CuGa2S4 (space group P-3m1) by r2SCAN+rVV10 -> bulk modulus 45 GPa
Na₄TiVF₁₀ (space group C2/m) by DFT (PBEsol) -> magnetic moment 0.2 μB per atom
Ir₂Pd₂CoNi₃Si₄ (space group Fmm2), +1.5% shear strain between [010] and [100] by r2SCAN+SOC -> density of states within about 0.4 eV of the Fermi level 0.491 states/eV per atom
Ca₂Co₃Cd (space group R3̄m) by DFT (PBEsol) -> volume 17 Å³ per atom
Nb₂In (space group I4/mmm) by HISS -> calculated band gap 0.0 eV
In₂O (space group Fd3̄m) by DFT (PBEsol) -> calculated band gap 0.5 eV
HfTi₂PdNi₃P₄ (space group Pm), +2% biaxial strain in the (001) plane, other dimensions held by SCAN -> density of states within about 0.4 eV of the Fermi level 0.355 states/eV per atom
TaAgGa₂ (space group P4/mmm) by TM -> volume 16 Å³ per atom
Mn2SnPb3 (space group Fmm2), +2.4% biaxial strain in the (001) plane by rev-vdW-DF2 -> density of states within about 0.2 eV of the Fermi level 0.828 states/eV per atom, spin polarisation near the Fermi level -23.87 %, largest spin moment on one atom 3.030 μB
Mg₂ScVO₆ (space group R3) by DFT (PBEsol) -> static dielectric constant 20
GeMg3O4 (space group R-3m) by MS-PBEl (remark: doubtful) -> hole mass (harmonic mean over directions) 3.821 m_e
Sr₂GeO₂Te₂ (space group C2/m) by HSE06 hybrid DFT -> calculated band gap 1.3 eV
CuGaO₂ (space group Fdd2) by DFT (PBEsol) -> lattice constant a 6.529 Å, lattice constant b 6.531 Å, lattice constant c 8.750 Å, density 5.883 g/cm³, mean distance to the nearest neighbour 1.917 Å; vs observed: CuGaO2 (R-3m): density 6.034 g/cm³ (X-ray)
La₂WO₆ (space group Pmn2₁) by rev-vdW-DF2 -> hole mass (harmonic mean over directions) 3.692 m_e
Ta2Mn3Al (space group Cmmm), +2.4% biaxial strain in the (001) plane by MACE-MPA-0 (machine-learned potential) -> energy relative to the unstrained cell 17.62 meV/atom, mean in-plane stress, positive in tension 8.179 GPa
MgHfCo₂ (space group Fm3̄m) by DFT (PBEsol) -> elastic constant C44 86.13 GPa, Poisson's ratio (Hill average) 0.273, longitudinal speed of sound in a polycrystal 5.221 km/s, transverse speed of sound in a polycrystal 2.917 km/s, elastic Debye temperature 402.8 K